Calculated properties

HSE06@PBE gives Mg3ZnCd2S3Se3 in Cm (-1.5% uniaxial strain along [010]) a calculated smallest direct gap of 2.616 eV.